Relaxed structures from a DFT study of interstitial Au in In4AsP3 (P-43m)

They can include metastable forms and reference structures, such as a clean host or a free molecule. Learned potentials proposed many of the starting structures, and made any amorphous part.

A periodic cell (As6AuIn24P18, charge +3), relaxed in r2SCAN+rVV10:
49
Lattice="-5.9341 -5.9341 5.9341 -5.9341 5.9341 5.9341 -5.9341 0 -11.8683" pbc="T T T"
In -7.468 1.52 -7.452
P -8.929 -2.979 -5.988
As -5.881 0.058 -5.981
As -11.899 0.014 -5.895
P -8.915 2.952 -5.949
In -10.616 -4.377 -4.534
In -7.451 -1.262 -4.459
In -10.374 1.539 -4.434
P -2.945 0.012 -2.987
P -11.887 2.965 -2.987
P -5.921 2.953 -2.952
P -11.903 -2.939 -2.943
P -8.928 0.048 -2.936
In -10.338 -1.521 -1.521
In -4.379 -1.386 -1.45
In -13.362 1.48 -1.547
In -7.433 1.539 -1.488
In -10.419 4.37 -1.486
In -7.355 -4.393 -1.258
P -8.911 -2.931 0.048
As -11.852 -0.022 -0.014
As -5.962 0.012 0.025
P -8.907 2.974 -0.011
In -10.347 -4.403 1.533
In -13.342 -1.565 1.476
In -7.429 -1.504 1.545
In -1.553 -1.539 1.518
In -10.303 1.47 1.496
In -4.423 1.525 1.504
In -7.466 4.392 1.525
Au -13.817 1.941 1.965
P -2.962 0.008 2.947
P -5.917 -2.988 2.984
P -14.807 -0.059 2.959
P -8.881 -0.009 2.986
P -11.798 2.947 2.998
P -5.944 2.946 2.959
In -7.443 -4.42 4.423
In -10.315 -1.534 4.408
In -4.512 -1.384 4.374
In -7.443 1.516 4.428
In -4.41 4.398 4.379
P -8.887 -2.98 5.936
P -8.931 2.952 5.916
As -5.98 5.831 5.884
As -11.812 -0.096 5.983
In -7.462 -1.51 7.449
In -10.35 1.511 7.452
P -8.91 -0.01 8.893

A periodic cell (As6AuIn24P18, charge +3, atomic moments summing to 1.1 μB), relaxed in r2SCAN+rVV10:
49
Lattice="-5.9341 -5.9341 5.9341 -5.9341 5.9341 5.9341 -5.9341 0 -11.8683" pbc="T T T"
In -7.495 1.517 -7.467
P -8.892 -2.955 -5.994
As -5.88 0.075 -5.997
As -11.893 0.014 -5.897
P -8.906 2.965 -5.947
In -10.614 -4.438 -4.455
In -7.44 -1.253 -4.452
In -10.359 1.533 -4.447
P -2.966 -0.019 -2.981
P -11.859 2.98 -3.002
P -11.914 -2.935 -2.943
P -8.932 0.05 -2.938
In -13.346 1.491 -1.566
In -10.353 -1.514 -1.522
In -7.415 1.525 -1.503
In -10.415 4.352 -1.455
In -4.37 -1.431 -1.406
In -7.427 -4.438 -1.259
P -8.93 -2.931 0.043
As -11.848 0.003 -0.012
As -5.965 -0.001 0.019
P -8.864 2.98 -0.012
In -13.338 -1.557 1.476
In -7.44 -1.503 1.541
In -1.54 -1.523 1.517
In -10.284 1.488 1.485
In -4.434 1.51 1.508
In -7.436 4.409 1.528
In -10.35 -4.415 1.552
Au -13.808 1.956 1.941
P -11.856 -2.971 2.975
P -5.948 -2.998 2.968
P -14.82 -0.046 2.952
P -8.883 0.001 2.987
P -2.978 -0.018 2.961
P -11.807 2.975 2.95
P -5.931 2.956 2.968
In -7.469 -4.427 4.42
In -10.321 -1.529 4.409
In -4.547 -1.427 4.372
In -7.43 1.514 4.426
P -8.903 -2.987 5.938
P -8.902 2.939 5.939
As -5.974 5.86 5.874
As -11.802 -0.061 5.972
In -7.476 -1.507 7.433
In -10.346 1.514 7.464
P -8.903 -0.004 8.898
In -10.338 -1.529 10.324

A periodic cell (As6AuIn24P18, charge +1), relaxed in r2SCAN+rVV10:
49
Lattice="-5.9341 -5.9341 5.9341 -5.9341 5.9341 5.9341 -5.9341 0 -11.8683" pbc="T T T"
In -7.47 1.522 -7.437
P -8.966 -2.918 -5.966
As -5.932 0.039 -5.946
P -8.926 2.973 -5.935
In -10.479 -4.425 -4.431
In -7.45 -1.406 -4.424
In -10.375 1.52 -4.428
P -11.909 -2.945 -2.954
P -2.962 0.02 -2.967
P -11.877 2.976 -2.97
P -5.896 -2.915 -2.913
P -8.915 0.04 -2.949
P -5.933 2.97 -2.944
In -10.324 -1.541 -1.554
In -13.398 1.511 -1.552
In -7.435 1.52 -1.488
In -7.439 -4.417 -1.404
In -4.371 -1.432 -1.433
In -10.412 4.38 -1.447
P -8.923 -2.947 0.031
As -11.839 -0.025 -0.018
As -5.951 0.015 0.026
As -0.039 -0.019 -0.018
P -8.89 2.977 0.016
In -10.373 -4.419 1.531
In -13.389 -1.558 1.521
In -7.448 -1.498 1.523
In -1.523 -1.504 1.52
In -10.304 1.512 1.536
In -4.44 1.532 1.512
In -7.442 4.435 1.53
Au -13.434 1.586 1.556
P -5.95 -2.972 2.962
P -14.886 -0.015 3.008
P -8.89 -0.001 2.996
P -2.971 0.022 2.956
P -5.943 2.973 2.978
In -7.454 -4.405 4.435
In -10.36 -1.501 4.435
In -4.497 -1.431 4.365
In -7.441 1.523 4.439
In -4.441 4.433 4.426
P -8.914 -2.96 5.939
As -11.856 -0.017 5.958
As -5.953 0.013 5.954
P -8.9 2.961 5.953
In -7.468 -1.497 7.437
In -10.368 1.513 7.45
P -8.922 -0.006 8.901

A periodic cell (As6AuIn24P18, charge -1), relaxed in r2SCAN+rVV10:
49
Lattice="-5.9341 -5.9341 5.9341 -5.9341 5.9341 5.9341 -5.9341 0 -11.8683" pbc="T T T"
In -7.39 -1.487 -10.302
In -7.431 1.527 -7.416
P -9.076 -2.793 -6.071
As -5.976 -0.014 -5.892
P -8.918 2.972 -5.921
In -10.298 -4.44 -4.417
In -13.369 -1.484 -4.424
In -7.468 -1.545 -4.399
In -10.38 1.508 -4.417
P -11.875 -2.997 -3.008
P -8.902 0.01 -2.971
P -2.896 0.091 -2.958
P -5.948 2.971 -2.959
P -11.93 2.882 -2.915
P -5.797 -2.792 -2.791
In -10.307 -1.6 -1.589
In -7.466 1.528 -1.501
In -4.291 -1.343 -1.392
In -13.471 1.492 -1.433
In -10.475 4.264 -1.372
As -11.802 -0.119 -0.072
P -8.898 -3.021 -0.029
As -17.777 0.007 0.011
As -5.945 0.068 0.035
P -8.918 2.908 0.091
In -7.492 -1.49 1.447
In -10.378 -4.428 1.511
Au -13.393 1.55 1.529
In -4.433 1.581 1.504
In -7.456 4.454 1.507
In -13.423 -1.481 1.552
In -10.44 1.505 1.586
P -5.96 -2.906 2.894
P -2.946 0.091 2.916
P -8.924 -0.013 2.973
P -5.969 2.986 2.976
P -14.998 -0.176 3.137
In -4.524 -1.344 4.278
In -7.369 -4.365 4.437
In -10.358 -1.52 4.431
In -13.367 1.481 4.374
In -7.506 1.548 4.425
In -4.452 4.413 4.432
P -8.881 -2.942 5.928
As -11.857 -0.004 5.925
As -5.987 0.059 5.918
P -8.866 3.022 6.002
In -10.365 1.529 7.438
P -8.938 -0.016 8.905

A periodic cell (As6AuIn24P18, atomic moments summing to 0.6 μB), relaxed in r2SCAN+rVV10 with forces of up to 0.18 eV/Å left:
49
Lattice="-5.9341 -5.9341 5.9341 -5.9341 5.9341 5.9341 -5.9341 0 -11.8683" pbc="T T T"
In -7.431 -1.499 -10.332
In -7.455 1.528 -7.42
P -8.996 -2.88 -5.985
As -5.943 0.02 -5.924
P -8.926 2.977 -5.922
In -10.408 -4.432 -4.432
In -7.453 -1.461 -4.416
In -10.39 1.521 -4.421
P -11.901 -2.969 -2.982
P -8.914 0.031 -2.966
P -2.938 0.054 -2.961
P -5.875 -2.875 -2.878
P -11.906 2.938 -2.935
P -5.943 2.975 -2.947
In -10.307 -1.582 -1.577
In -7.426 -4.434 -1.468
In -13.421 1.49 -1.484
In -7.459 1.525 -1.495
In -4.357 -1.402 -1.426
In -10.42 4.351 -1.434
P -8.904 -2.985 0.009
As -11.811 -0.078 -0.049
As -5.96 0.04 0.027
P -8.907 2.953 0.048
In -10.377 -4.417 1.525
In -13.393 -1.517 1.526
In -7.471 -1.487 1.496
In -10.373 1.503 1.546
In -4.441 1.54 1.51
Au -13.395 1.558 1.531
In -7.452 4.444 1.524
P -5.95 -2.93 2.939
P -2.954 0.053 2.941
P -14.91 -0.052 3.04
P -8.916 -0.005 2.99
P -5.957 2.974 2.975
In -7.411 -4.389 4.432
In -10.356 -1.518 4.442
In -4.488 -1.398 4.352
In -7.478 1.534 4.434
In -4.447 4.419 4.426
P -8.895 -2.963 5.941
As -11.854 -0.016 5.948
As -5.973 0.038 5.938
As -5.945 5.922 5.925
P -8.896 2.991 5.974
In -7.458 -1.484 7.44
In -10.373 1.524 7.447
P -8.933 -0.004 8.908

A periodic cell (As6AuIn24P18, charge +1), relaxed in r2SCAN+rVV10 with forces of up to 0.18 eV/Å left:
49
Lattice="-5.9341 -5.9341 5.9341 -5.9341 5.9341 5.9341 -5.9341 0 -11.8683" pbc="T T T"
P -8.886 -0.006 -8.879
In -10.323 -1.497 -7.401
In -7.429 1.483 -7.412
In -10.32 4.409 -7.404
P -8.9 -3 -5.931
As -5.936 -0.036 -5.933
P -8.895 2.927 -5.917
As -11.831 5.902 -5.905
In -10.329 -4.459 -4.41
In -7.474 -1.503 -4.443
In -10.397 1.495 -4.438
In -13.302 -1.536 -4.334
P -14.83 -0.032 -2.958
P -8.936 -0.012 -2.989
P -2.933 -0.037 -3.033
P -5.923 2.933 -2.956
P -11.899 2.96 -2.988
P -11.829 -3.027 -2.928
In -7.473 -4.46 -1.513
In -4.501 -1.685 -1.525
In -10.364 -1.505 -1.501
In -13.375 1.495 -1.513
In -7.483 1.484 -1.532
In -10.388 4.403 -1.525
Au -3.858 0.958 -0.985
P -8.917 -2.987 -0.018
As -11.895 -0.03 -0.009
As -6.047 -0.044 0.037
P -8.934 2.942 -0.021
In -10.371 -4.452 1.482
In -13.367 -1.547 1.516
In -1.534 -1.506 1.495
In -10.382 1.475 1.471
In -7.411 4.333 1.461
In -7.524 -1.59 1.571
In -4.478 1.516 1.656
P -5.83 -2.918 2.906
P -11.933 2.907 2.911
P -14.833 -0.049 2.971
P -8.934 -0.003 2.964
P -5.967 2.983 3.045
In -7.194 -4.411 4.366
In -10.382 -1.501 4.437
In -7.464 1.454 4.44
P -8.865 -2.923 5.948
As -11.897 -0.007 5.94
As -5.956 -0.038 5.939
P -8.899 2.931 5.937
In -10.333 1.446 7.421

A periodic cell (As6AuIn24P18, charge +1), relaxed in r2SCAN+rVV10 with forces of up to 0.18 eV/Å left:
49
Lattice="-5.9341 -5.9341 5.9341 -5.9341 5.9341 5.9341 -5.9341 0 -11.8683" pbc="T T T"
P -8.874 -0.03 -8.869
In -10.316 -1.533 -7.4
In -7.43 1.476 -7.402
In -10.357 4.413 -7.408
P -8.886 -3.008 -5.901
As -5.931 -0.022 -5.896
P -8.886 2.957 -5.925
As -11.844 5.906 -5.889
As -11.777 0.041 -5.842
In -10.338 -4.457 -4.392
In -7.441 -1.53 -4.412
In -4.418 1.476 -4.404
In -13.364 4.406 -4.408
In -13.364 -1.531 -4.339
In -10.282 1.587 -4.303
P -2.976 -0.04 -2.955
P -5.966 2.909 -2.972
P -11.86 -3.016 -2.937
P -5.953 -2.976 -2.926
P -14.838 -0.011 -2.929
P -8.896 -0.045 -2.933
P -11.886 2.966 -2.91
In -7.448 -4.454 -1.486
In -10.368 -1.541 -1.49
In -4.422 -1.534 -1.489
In -13.361 1.468 -1.466
In -7.45 1.468 -1.478
In -10.366 4.428 -1.476
P -8.914 -3.006 0.012
As -11.855 -0.039 0.029
As -5.916 -0.015 0.009
P -8.893 2.954 0.002
In -13.377 -1.523 1.525
In -7.456 -1.523 1.467
In -10.415 1.563 1.485
In -7.451 4.405 1.517
In -4.478 1.432 1.613
P -8.946 0.005 2.946
P -5.951 -2.978 3.007
P -14.826 -0.031 2.995
P -5.936 2.973 2.992
In -10.498 -1.538 4.438
In -7.443 -4.523 4.463
In -7.43 1.546 4.474
Au -7.642 -1.373 4.628
P -8.949 -3.045 5.976
As -11.884 0.006 5.983
P -8.911 2.959 5.974
In -10.348 1.49 7.475

A periodic cell (As6AuIn24P18, charge +3), relaxed in r2SCAN+rVV10:
49
Lattice="-5.9341 -5.9341 5.9341 -5.9341 5.9341 5.9341 -5.9341 0 -11.8683" pbc="T T T"
P -8.859 -0.023 -8.863
In -10.326 -1.522 -7.419
In -7.43 1.494 -7.393
In -10.342 4.382 -7.422
P -8.895 -2.989 -5.931
As -5.92 -0.032 -5.93
P -8.914 2.928 -5.922
As -11.817 5.887 -5.89
In -10.303 -4.461 -4.405
In -7.484 -1.484 -4.446
In -10.41 1.486 -4.445
In -13.379 4.414 -4.416
In -13.268 -1.511 -4.273
P -8.948 -0.013 -2.988
P -2.994 -0.032 -3.047
P -11.89 2.945 -2.978
P -5.951 2.956 -2.986
P -11.821 -3.049 -2.926
P -14.848 -0.049 -2.945
In -7.525 1.528 -1.576
In -7.474 -4.459 -1.503
In -4.5 -1.763 -1.507
In -10.362 -1.517 -1.502
In -13.376 1.496 -1.515
In -10.386 4.399 -1.531
Au -3.867 0.894 -1.001
P -8.868 -2.952 -0.008
As -11.897 -0.033 -0.021
As -6.058 -0.048 -0.042
P -8.929 2.957 -0.001
In -10.383 1.476 1.45
In -10.389 -4.395 1.454
In -13.399 -1.524 1.493
In -7.391 4.346 1.452
In -7.523 -1.554 1.622
In -4.407 1.529 1.715
P -5.831 -2.94 2.884
P -11.945 2.901 2.892
P -14.827 -0.043 2.987
P -8.949 0.015 2.969
P -5.984 2.952 3.025
In -10.413 -1.482 4.406
In -7.134 -4.322 4.484
In -7.47 1.447 4.451
P -8.904 -2.949 5.901
As -5.963 -0.073 5.915
As -11.884 -0.002 5.941
P -8.878 2.924 5.953
In -10.312 1.433 7.416

A periodic cell (As6AuIn24P18, charge +2, atomic moments summing to 0.6 μB), relaxed in r2SCAN+rVV10 with forces of up to 0.15 eV/Å left:
49
Lattice="-5.9341 -5.9341 5.9341 -5.9341 5.9341 5.9341 -5.9341 0 -11.8683" pbc="T T T"
P -8.871 -0.019 -8.868
In -10.328 -1.512 -7.407
In -7.429 1.492 -7.404
In -10.328 4.397 -7.412
P -8.899 -2.996 -5.932
As -5.935 -0.037 -5.936
P -8.907 2.926 -5.92
As -11.822 5.89 -5.895
In -10.316 -4.458 -4.406
In -7.481 -1.498 -4.445
In -10.402 1.49 -4.438
In -13.29 -1.524 -4.304
P -14.838 -0.038 -2.951
P -8.942 -0.015 -2.99
P -2.958 -0.026 -3.046
P -5.938 2.943 -2.974
P -11.892 2.951 -2.982
P -11.827 -3.035 -2.931
In -7.508 1.507 -1.558
In -7.472 -4.459 -1.507
In -4.51 -1.728 -1.508
In -10.367 -1.507 -1.505
In -13.374 1.496 -1.513
In -10.387 4.403 -1.527
Au -3.858 0.919 -0.992
P -8.891 -2.965 -0.014
As -11.898 -0.034 -0.014
As -6.054 -0.043 0
P -8.931 2.949 -0.011
In -10.386 -4.426 1.457
In -13.387 -1.536 1.507
In -1.522 -1.517 1.508
In -10.385 1.473 1.458
In -7.396 4.337 1.451
In -7.53 -1.574 1.606
In -4.439 1.515 1.695
P -5.834 -2.934 2.895
P -11.934 2.906 2.903
P -14.831 -0.042 2.981
P -8.94 0.01 2.968
P -5.97 2.966 3.029
In -7.159 -4.361 4.439
In -10.4 -1.49 4.414
In -7.462 1.455 4.444
P -8.882 -2.929 5.919
As -5.961 -0.056 5.927
As -11.886 -0.003 5.941
P -8.886 2.928 5.942
In -10.318 1.44 7.418

A periodic cell (As6AuIn24P18, charge +2, atomic moments summing to 0.6 μB), relaxed in r2SCAN+rVV10 with forces of up to 0.12 eV/Å left:
49
Lattice="-5.9341 -5.9341 5.9341 -5.9341 5.9341 5.9341 -5.9341 0 -11.8683" pbc="T T T"
In -7.486 1.509 -7.504
P -8.95 -2.975 -5.951
P -8.915 2.974 -5.994
As -6.02 0.04 -5.918
In -10.382 1.426 -4.664
In -10.409 -4.43 -4.467
In -7.417 -1.593 -4.474
P -11.907 -2.993 -3.005
P -8.933 -0.066 -2.999
P -3.001 -0.025 -2.982
P -12.003 2.914 -3.043
Au -10.062 1.954 -1.936
In -7.47 -4.425 -1.528
In -10.418 -1.571 -1.518
In -4.43 -1.547 -1.53
In -13.492 1.453 -1.527
In -7.275 1.488 -1.486
In -10.34 4.648 -1.454
P -8.929 -2.995 -0.022
As -5.928 -0.09 0.017
As -11.913 -0.019 -0.025
P -8.892 2.94 0.036
In -1.581 -1.43 1.413
In -10.358 -4.436 1.496
In -13.41 -1.539 1.488
In -7.485 -1.548 1.503
In -10.398 1.465 1.528
In -4.451 1.484 1.482
In -7.37 4.502 1.542
P -11.866 -2.965 2.923
P -5.968 -3.005 2.934
P -14.838 0.025 2.902
P -8.924 -0.035 2.949
P -5.968 2.916 2.937
P -3.012 -0.02 2.956
P -11.879 2.943 2.966
In -7.476 -4.434 4.4
In -4.458 -1.554 4.377
In -10.372 -1.532 4.404
In -7.493 1.496 4.39
In -4.477 4.397 4.384
P -8.941 -2.999 5.909
As -6.03 -0.088 5.863
As -11.878 -0.005 5.872
P -8.918 2.934 5.919
In -7.509 -1.552 7.434
In -10.396 1.487 7.411
P -8.968 -0.042 8.861
As -11.882 -0.004 11.813

A periodic cell (As6AuIn24P18, charge +2, atomic moments summing to 0.6 μB), relaxed in r2SCAN+rVV10:
49
Lattice="-5.9341 -5.9341 5.9341 -5.9341 5.9341 5.9341 -5.9341 0 -11.8683" pbc="T T T"
In -7.42 -1.477 -10.28
P -8.887 0.009 -8.862
In -10.339 -1.492 -7.425
In -7.392 1.482 -7.436
In -10.478 4.179 -7.057
As -11.872 -5.903 -5.864
P -8.918 -2.934 -5.881
As -11.811 0.047 -5.944
As -5.918 -0.014 -5.905
P -8.791 2.88 -5.817
In -13.247 -1.541 -4.464
In -10.318 -4.426 -4.37
In -7.432 -1.494 -4.391
In -10.33 1.464 -4.335
P -14.637 0.093 -3.052
P -2.981 0.01 -2.957
P -11.852 2.966 -2.951
P -11.828 -2.975 -2.928
P -8.876 -0.024 -2.906
P -5.909 2.963 -2.931
In -7.517 -4.359 -1.498
In -10.345 -1.511 -1.466
In -4.462 -1.478 -1.523
In -7.411 1.501 -1.494
In -10.369 4.423 -1.482
In -13.341 1.608 -1.396
As -11.877 -0.012 0.015
As -5.92 0.005 0.019
P -8.934 2.913 -0.022
P -8.906 -2.946 0.065
In -10.374 -4.421 1.524
In -7.431 -1.469 1.528
In -10.383 1.502 1.527
In -4.358 1.472 1.48
In -7.603 4.413 1.474
In -13.332 -1.482 1.581
P -5.943 2.917 2.92
P -5.943 -2.921 3.001
P -14.827 -0.018 3.014
P -8.899 0.022 2.97
P -11.868 2.952 2.994
In -7.41 -4.456 4.404
In -10.303 -1.537 4.423
In -7.495 1.482 4.493
P -8.836 -2.978 5.934
As -11.865 -0.017 5.899
P -8.847 3.067 5.913
In -10.418 1.742 7.334
Au -10.741 -0.897 8.201

A periodic cell (As6AuIn24P18, charge +1), relaxed in r2SCAN+rVV10 with forces of up to 0.19 eV/Å left:
49
Lattice="-5.9341 -5.9341 5.9341 -5.9341 5.9341 5.9341 -5.9341 0 -11.8683" pbc="T T T"
In -7.466 1.498 -7.479
In -10.356 4.416 -7.444
P -8.911 -2.995 -5.967
As -5.876 0.043 -6.008
P -8.893 2.945 -5.948
In -7.387 -1.503 -4.615
In -10.425 1.513 -4.506
In -10.335 -4.43 -4.419
In -4.447 1.43 -4.351
In -13.352 4.425 -4.422
P -11.891 -2.993 -2.999
P -8.922 0.028 -3.009
P -11.86 2.946 -2.966
P -5.922 2.959 -2.961
P -2.923 -0.027 -2.947
Au -7.803 -1.916 -1.909
In -10.532 -1.495 -1.485
In -4.375 -1.545 -1.5
In -13.388 1.494 -1.542
In -7.44 1.507 -1.511
In -10.342 4.385 -1.521
As -17.768 -0.016 0.017
As -11.927 0.029 0.042
As -5.939 -0.042 -0.016
P -8.875 2.971 0.006
P -8.935 -3 0.059
In -13.379 -1.557 1.51
In -7.425 -1.539 1.543
In -10.271 1.429 1.458
In -4.436 1.473 1.498
In -7.411 4.398 1.532
P -11.79 2.912 2.938
P -5.924 -3 2.981
P -14.836 -0.042 2.951
P -8.874 -0.02 2.995
P -2.969 -0.028 2.955
P -5.911 2.937 2.977
In -10.334 -1.538 4.426
In -4.426 -1.522 4.409
In -7.424 1.502 4.437
In -7.412 -4.454 4.455
In -13.335 1.321 4.464
P -8.904 -3.011 5.927
As -5.953 -0.053 5.915
As -11.798 -0.053 5.986
P -8.865 2.951 5.954
In -7.469 -1.536 7.421
In -10.332 1.516 7.458
P -8.897 -0.028 8.893

A periodic cell (As6AuIn24P18, charge +1), relaxed in r2SCAN+rVV10 with forces of up to 0.14 eV/Å left:
49
Lattice="-5.9341 -5.9341 5.9341 -5.9341 5.9341 5.9341 -5.9341 0 -11.8683" pbc="T T T"
In -7.456 -1.491 -10.341
In -7.467 1.527 -7.426
P -8.931 -2.93 -5.941
As -11.875 0.016 -5.898
As -5.922 0.053 -5.936
P -8.924 2.983 -5.929
In -10.471 -4.407 -4.424
In -7.436 -1.403 -4.417
In -10.374 1.537 -4.418
P -2.965 0.03 -2.961
P -11.879 2.989 -2.959
P -11.909 -2.932 -2.941
P -5.895 -2.908 -2.912
P -8.916 0.046 -2.945
In -10.324 -1.529 -1.536
In -13.383 1.508 -1.531
In -7.432 1.523 -1.485
In -7.44 -4.407 -1.381
In -4.365 -1.432 -1.423
In -10.409 4.382 -1.43
As -11.84 -0.01 0
As -5.951 0.019 0.032
As -0.032 -0.005 -0.005
P -8.879 2.981 0.025
P -8.916 -2.928 0.05
In -10.371 -4.4 1.541
In -13.391 -1.543 1.525
In -7.435 -1.486 1.548
In -10.303 1.517 1.543
In -4.441 1.535 1.518
In -7.44 4.441 1.544
Au -13.435 1.574 1.663
P -5.94 -2.963 2.987
P -11.869 -2.949 2.999
P -14.893 -0.013 3.011
P -8.889 0.008 3.012
P -2.97 0.031 2.968
P -5.94 2.978 2.99
In -7.455 -4.402 4.446
In -10.356 -1.498 4.447
In -4.468 -1.439 4.401
In -7.43 1.521 4.455
P -8.91 -2.955 5.952
As -11.855 -0.012 5.968
P -8.895 2.962 5.965
In -7.467 -1.485 7.448
In -10.371 1.521 7.462
P -8.92 0.007 8.913
In -10.374 -1.491 10.37

A periodic cell (As6AuIn24P18, atomic moments summing to 0.5 μB), relaxed in r2SCAN+rVV10 with forces of up to 0.10 eV/Å left:
49
Lattice="-5.9341 -5.9341 5.9341 -5.9341 5.9341 5.9341 -5.9341 0 -11.8683" pbc="T T T"
In -7.477 1.526 -7.408
As -5.988 0.04 -5.86
P -8.972 2.923 -5.874
P -9.113 -2.73 -5.701
In -10.406 -4.454 -4.362
In -10.417 1.429 -4.362
In -4.468 1.522 -4.364
In -7.501 -1.405 -4.276
P -11.766 3.232 -3.056
P -11.908 -2.962 -2.931
P -5.949 -2.928 -2.934
P -3.006 -0.009 -2.945
P -5.982 2.976 -2.918
P -8.952 0.047 -2.804
In -12.707 0.596 -2.248
In -7.392 -4.417 -1.473
In -4.467 -1.478 -1.463
In -10.335 -1.593 -1.389
In -7.465 1.559 -1.424
In -10.321 4.556 -1.423
Au -13.377 2.993 -1.343
As -5.993 0.001 0.044
P -8.937 3.009 0.047
P -8.87 -3.039 0.068
As -11.866 -0.105 0.123
In -7.487 -1.497 1.549
In -1.58 -1.39 1.476
In -10.408 1.545 1.519
In -4.498 1.516 1.538
In -7.468 4.445 1.544
In -13.463 -1.551 1.56
P -5.951 -2.931 2.989
P -8.964 0.019 2.984
P -3.033 0.046 3.002
P -14.807 0.056 3.007
P -6.002 2.962 3.001
In -7.456 -4.429 4.374
In -10.407 -1.492 4.445
In -7.535 1.542 4.444
In -4.536 -1.412 4.478
In -4.494 4.373 4.495
As -5.957 -5.88 5.915
P -8.988 -3.063 5.861
As -11.87 0.005 5.986
As -6.079 0.035 5.972
P -8.949 3.004 5.975
In -7.548 -1.652 7.351
In -10.373 1.535 7.488
P -9.044 -0.182 8.817

A periodic cell (As12AuIn48P36, atomic moments summing to 0.6 μB), relaxed in r2SCAN+rVV10:
97
Lattice="5.9341 11.8683 5.9341 5.9341 5.9341 -11.8683 -5.9341 11.8683 -5.9341" pbc="T T T"
In 1.467 19.306 -16.292
P 2.965 11.87 -14.826
P 2.893 17.724 -14.759
In 4.404 13.39 -13.361
In 4.423 25.239 -13.366
In 1.436 16.222 -13.298
In 4.43 19.307 -13.336
As 5.914 11.887 -11.866
P 2.957 20.768 -11.853
As 5.928 29.65 -11.871
P 2.95 14.809 -11.822
As -0.018 17.786 -11.828
As 5.931 23.754 -11.836
In 4.438 10.352 -10.375
In 7.434 13.369 -10.355
In 4.422 16.285 -10.351
In 1.503 19.3 -10.351
In 7.441 19.304 -10.353
In 4.427 22.223 -10.354
In 1.494 13.348 -10.335
In -1.526 16.283 -10.341
In 7.434 25.257 -10.335
P 5.924 8.899 -8.886
P 3.001 11.859 -8.917
P 8.887 11.867 -8.882
P -0.001 14.829 -8.891
P 5.932 14.826 -8.894
P 2.967 17.794 -8.896
P 8.898 17.791 -8.895
P -0.003 20.763 -8.895
P 5.933 20.761 -8.893
P 2.952 23.715 -8.9
P 5.896 26.678 -8.881
In 1.593 10.283 -7.519
In 4.441 7.41 -7.437
In 7.435 10.352 -7.432
In -1.518 13.37 -7.444
In 4.428 13.367 -7.435
In 1.509 16.285 -7.441
In 7.439 16.283 -7.441
In 4.424 19.302 -7.436
In 10.355 19.302 -7.44
In 1.5 22.217 -7.436
In 7.439 22.226 -7.437
In 4.399 25.218 -7.433
As 0.077 11.776 -6.005
P -3.055 14.912 -6.006
As 0 5.933 -5.928
P 3.001 8.877 -5.938
As 5.932 11.859 -5.926
P 2.968 14.83 -5.933
P 8.896 14.828 -5.928
As 0.01 17.799 -5.941
As 5.928 17.78 -5.94
P 2.965 20.763 -5.93
P 8.9 20.76 -5.934
As 5.928 23.727 -5.929
In 1.506 7.459 -4.441
In -1.512 10.34 -4.418
In 4.427 10.354 -4.423
Au -1.517 13.41 -4.412
In 1.52 13.372 -4.415
In 7.437 13.367 -4.422
In -1.512 16.335 -4.423
In 4.425 16.288 -4.42
In 10.354 16.283 -4.419
In 1.51 19.304 -4.423
In 7.444 19.283 -4.444
In 4.425 22.222 -4.425
P 2.964 5.962 -2.989
P -0.001 8.892 -2.953
P 2.966 11.852 -2.954
P 5.933 14.827 -2.96
P 3.004 17.832 -2.964
P 8.899 17.792 -2.962
P 5.948 20.75 -2.998
P -0.009 20.754 -2.968
P 2.96 23.72 -2.958
P 0.079 14.913 -2.88
In 1.435 4.502 -1.584
In 4.424 7.437 -1.508
In 1.514 10.341 -1.496
In 4.426 13.369 -1.501
In 7.438 16.289 -1.5
In 4.45 19.331 -1.502
In 1.498 22.21 -1.511
In 1.587 16.374 -1.435
P 2.971 8.884 0.013
As 0.009 11.848 0.009
As 5.934 11.858 0.006
P 2.985 14.823 0.025
P 8.894 14.825 0.009
P 2.959 20.761 0.004
In 4.424 10.356 1.511
In 7.438 13.367 1.514
In 4.425 16.301 1.515
P 5.913 14.819 2.956

A periodic cell (As6AuIn24P18, charge -1), relaxed in r2SCAN+rVV10:
49
Lattice="-5.9341 -5.9341 5.9341 -5.9341 5.9341 5.9341 -5.9341 0 -11.8683" pbc="T T T"
In -7.486 1.541 -7.391
In -10.422 4.367 -7.371
As -5.994 0.056 -5.84
P -8.995 2.91 -5.843
P -9.073 -2.77 -5.737
In -10.408 -4.434 -4.359
In -7.49 -1.432 -4.285
In -10.465 1.394 -4.31
In -4.468 1.525 -4.349
P -11.749 3.317 -3.057
P -11.919 -2.954 -2.919
P -5.926 -2.927 -2.921
P -3.006 -0.012 -2.937
P -5.986 2.972 -2.906
P -8.914 0.02 -2.803
In -12.556 0.504 -2.437
In -7.41 -4.387 -1.473
In -4.454 -1.487 -1.439
In -7.467 1.551 -1.418
Au -13.34 2.878 -1.382
In -10.327 4.603 -1.418
In -10.397 -1.52 -1.346
P -8.958 3.005 0.045
P -8.9 -3.015 0.071
As -11.981 -0.012 0.13
As -5.989 0.002 0.058
In -1.565 -1.351 1.487
In -10.419 1.514 1.525
In -4.501 1.528 1.548
In -7.48 4.436 1.539
In -13.459 -1.549 1.566
In -7.488 -1.507 1.553
P -5.948 -2.949 2.968
P -8.966 0.005 2.989
P -14.8 0.075 3.008
P -3.032 0.063 3.005
P -6.015 2.964 3.005
In -7.454 -4.422 4.373
In -7.532 1.528 4.443
In -10.418 -1.495 4.45
In -4.505 -1.446 4.451
As -5.949 -5.865 5.903
P -8.991 -3.058 5.862
As -6.05 0.004 5.915
As -11.895 0.01 5.975
P -8.93 2.998 5.996
In -7.559 -1.62 7.356
In -10.37 1.498 7.487
P -9.058 -0.167 8.856
